{"compound": "single gas-phase pair of neutral Rh and Ba atoms", "system": "collision: head-on, energy: CM frame, electronic state: lowest found", "method": "scalar-relativistic ωB97M-V", "remark": "not checked against measurements", "turning-point distance for a collision energy of 1000 eV [Å]": 0.721, "turning-point distance for a collision energy of 3000 eV [Å]": 0.522}
{"compound": "an isolated pair of neutral V and Lu atoms", "system": "lowest electronic state found, head-on collision, by centre-of-mass energy", "method": "scalar-relativistic MP2", "remark": "not checked against measurements", "turning-point distance for a collision energy of 100 eV [Å]": 1.029, "turning-point distance for a collision energy of 300 eV [Å]": 0.826, "turning-point distance for a collision energy of 1000 eV [Å]": 0.615, "turning-point distance for a collision energy of 3000 eV [Å]": 0.4429}
{"compound": "single gas-phase pair of neutral Mn and Cs atoms", "system": "collision: head-on, energy: CM frame, electronic state: lowest found", "method": "scalar-relativistic PBE0", "remark": "not checked against measurements", "turning-point distance for a collision energy of 1000 eV [Å]": 0.620, "turning-point distance for a collision energy of 3000 eV [Å]": 0.4448}
{"compound": "an isolated pair of neutral Ca and Ba atoms", "system": "lowest electronic state found, head-on collision, by centre-of-mass energy", "method": "scalar-relativistic PBE0", "remark": "not checked against measurements; the basis may hold a barely bound electron too tightly", "turning-point distance for a collision energy of 1000 eV [Å]": 0.610}
{"compound": "single gas-phase pair of neutral Cu and Ga atoms", "system": "collision: head-on, energy: CM frame, electronic state: lowest found", "method": "scalar-relativistic CCSD(T)", "remark": "not checked against measurements; less sure, as one determinant describes the pair poorly", "turning-point distance for a collision energy of 100 eV [Å]": 0.996, "turning-point distance for a collision energy of 300 eV [Å]": 0.779}
{"compound": "single gas-phase pair of neutral K and Br atoms", "system": "collision: head-on, energy: CM frame, electronic state: lowest found", "method": "scalar-relativistic LDA", "remark": "not checked against measurements", "turning-point distance for a collision energy of 1000 eV [Å]": 0.535, "turning-point distance for a collision energy of 3000 eV [Å]": 0.364}
{"compound": "an isolated pair of neutral Be and Mg atoms", "system": "lowest electronic state found, head-on collision, by centre-of-mass energy", "method": "scalar-relativistic LDA", "remark": "not checked against measurements", "turning-point distance for a collision energy of 1 eV [Å]": 2.017, "turning-point distance for a collision energy of 3 eV [Å]": 1.705, "turning-point distance for a collision energy of 10 eV [Å]": 1.257, "turning-point distance for a collision energy of 30 eV [Å]": 0.874, "turning-point distance for a collision energy of 100 eV [Å]": 0.601, "turning-point distance for a collision energy of 300 eV [Å]": 0.403}
{"compound": "single gas-phase pair of neutral P and Ca atoms", "system": "collision: head-on, energy: CM frame, electronic state: lowest found", "method": "scalar-relativistic PBE0", "remark": "not checked against measurements", "turning-point distance for a collision energy of 1 eV [Å]": 1.893, "turning-point distance for a collision energy of 3 eV [Å]": 1.750, "turning-point distance for a collision energy of 10 eV [Å]": 1.497, "turning-point distance for a collision energy of 30 eV [Å]": 1.223, "turning-point distance for a collision energy of 100 eV [Å]": 0.952, "turning-point distance for a collision energy of 300 eV [Å]": 0.685}
{"compound": "single gas-phase pair of neutral Ar and Ru atoms", "system": "collision: head-on, energy: CM frame, electronic state: lowest found", "method": "scalar-relativistic ωB97M-V", "remark": "not checked against measurements", "turning-point distance for a collision energy of 1 eV [Å]": 2.161, "turning-point distance for a collision energy of 3 eV [Å]": 1.870, "turning-point distance for a collision energy of 10 eV [Å]": 1.590, "turning-point distance for a collision energy of 30 eV [Å]": 1.318, "turning-point distance for a collision energy of 100 eV [Å]": 1.030, "turning-point distance for a collision energy of 300 eV [Å]": 0.802}
{"compound": "single gas-phase pair of neutral Tc and Cd atoms", "system": "collision: head-on, energy: CM frame, electronic state: lowest found", "method": "scalar-relativistic Hartree-Fock", "remark": "not checked against measurements", "turning-point distance for a collision energy of 3000 eV [Å]": 0.4988}
{"compound": "an isolated pair of neutral Ag and I atoms", "system": "lowest electronic state found, head-on collision, by centre-of-mass energy", "method": "scalar-relativistic LDA", "remark": "not checked against measurements", "turning-point distance for a collision energy of 1 eV [Å]": 1.920, "turning-point distance for a collision energy of 3 eV [Å]": 1.846, "turning-point distance for a collision energy of 10 eV [Å]": 1.687, "turning-point distance for a collision energy of 30 eV [Å]": 1.480, "turning-point distance for a collision energy of 100 eV [Å]": 1.221, "turning-point distance for a collision energy of 300 eV [Å]": 0.983}
{"compound": "pair of neutral Cu atoms in vacuum", "system": "collision: head-on, energy: CM frame, electronic state: lowest found", "method": "scalar-relativistic r²SCAN", "remark": "not checked against measurements", "turning-point distance for a collision energy of 1 eV [Å]": 1.659, "turning-point distance for a collision energy of 3 eV [Å]": 1.574, "turning-point distance for a collision energy of 10 eV [Å]": 1.411, "turning-point distance for a collision energy of 30 eV [Å]": 1.212, "turning-point distance for a collision energy of 100 eV [Å]": 0.973, "turning-point distance for a collision energy of 300 eV [Å]": 0.759}
{"compound": "single gas-phase pair of neutral Ba and Tl atoms", "system": "collision: head-on, energy: CM frame, electronic state: lowest found", "method": "scalar-relativistic PBE0", "remark": "not checked against measurements", "turning-point distance for a collision energy of 300 eV [Å]": 1.053, "turning-point distance for a collision energy of 1000 eV [Å]": 0.790, "turning-point distance for a collision energy of 3000 eV [Å]": 0.580}
{"compound": "single gas-phase pair of neutral Ti and Os atoms", "system": "collision: head-on, energy: CM frame, electronic state: lowest found", "method": "scalar-relativistic ωB97M-V", "remark": "not checked against measurements; lacks spin-orbit coupling, which matters here", "turning-point distance for a collision energy of 1 eV [Å]": 1.555, "turning-point distance for a collision energy of 3 eV [Å]": 1.508, "turning-point distance for a collision energy of 10 eV [Å]": 1.402, "turning-point distance for a collision energy of 30 eV [Å]": 1.253, "turning-point distance for a collision energy of 100 eV [Å]": 1.045}
{"compound": "single gas-phase pair of neutral Te and Ir atoms", "system": "collision: head-on, energy: CM frame, electronic state: lowest found", "method": "scalar-relativistic r²SCAN", "remark": "not checked against measurements; lacks spin-orbit coupling, which matters here", "turning-point distance for a collision energy of 1 eV [Å]": 1.898, "turning-point distance for a collision energy of 3 eV [Å]": 1.838, "turning-point distance for a collision energy of 10 eV [Å]": 1.702, "turning-point distance for a collision energy of 30 eV [Å]": 1.515, "turning-point distance for a collision energy of 100 eV [Å]": 1.262}
{"compound": "single gas-phase pair of neutral K and I atoms", "system": "collision: head-on, energy: CM frame, electronic state: lowest found", "method": "scalar-relativistic ωB97M-V", "remark": "not checked against measurements", "turning-point distance for a collision energy of 1000 eV [Å]": 0.605, "turning-point distance for a collision energy of 3000 eV [Å]": 0.411}